DFT results

(121)-oriented VMo2B4 surface (space group Immm) / r2SCAN / specific surface energy: 2.46 J m⁻²
(212)-oriented OsIn2Ga surface (space group P42/mnm) / r2SCAN+rVV10 (remark: may be polar) / specific surface energy: 1.52 J m⁻²